Calculated properties

BaMnAlIn2 (P4/mmm) was studied in optB86b-vdW+U, where its N(E) within ~0.2 eV of E_F equals 0.451 states/eV per atom.
Within HSE06, PtPd4Cu3 (Pmmm) (lattice fixed to that of PtAu4Cu3) is found to have a N(E) within ~0.2 eV of E_F of 0.563 states/eV per atom.
Within MN12-SX, A15 Mo3Al is found to have a N(E) within ~0.2 eV of E_F of 0.361 states/eV per atom.
V5Ru3 (P4/mmm) (+2.25% equibiaxial strain in (001)) was studied in rVV10, where its N(E) within ~0.2 eV of E_F equals 1.212 states/eV per atom, its E(ε) − E(0) equals 16.67 meV/atom and its average in-plane stress (tensile positive) equals 8.542 GPa.
Within HSE06, Nb3S2Te4 (P3m1) is found to have a N(E) within ~0.2 eV of E_F of 0.683 states/eV per atom.
In3CdBi (P2_1/m) was studied in PBEsol (remark: doubtful), where its N(E) within ~0.2 eV of E_F equals 0.438 states/eV per atom.
Within HSE06, ordered In1.5Al0.5NAs (Pmm2) (lattice fixed to that of In3AlN2P2) is found to have a N(E) within ~0.2 eV of E_F of 0.085 states/eV per atom.
TiNb3CN3 (P3m1) (under uniaxial strain of -2.4% in the [11-20] direction) was studied in r²SCAN, where its N(E) within ~0.2 eV of E_F equals 0.400 states/eV per atom, its E(ε) − E(0) equals 6.021 meV/atom and its uniaxial stress (tension positive) equals -7.561 GPa.
Within PBEsol, FeCo5Pd (R3m) (-1.6% uniaxial strain along [11-20]) is found to have a N(E) within ~0.2 eV of E_F of 1.073 states/eV per atom, a DOS spin polarization near E_F of -64.24 %, a largest atomic spin magnetic moment of 2.439 μ_B, an E(ε) − E(0) of 2.535 meV/atom and a uniaxial stress (tension positive) of -4.594 GPa.
Within PBEsol, Pd2Ni2GeTi (P4mm) is found to have a N(E) within ~0.2 eV of E_F of 0.390 states/eV per atom.
LaLuBi2 (P4/mmm) was studied in HSE12s, where its N(E) within ~0.2 eV of E_F equals 0.086 states/eV per atom.
Within r²SCAN, HfZr2Ag (P4/mmm) (+1% equibiaxial strain in (110)) is found to have a N(E) within ~0.2 eV of E_F of 0.792 states/eV per atom, an average electron speed at the Fermi level of 2.785 10⁵ m/s, an E(ε) − E(0) of 1.620 meV/atom and an average in-plane stress (tensile positive) of 1.245 GPa.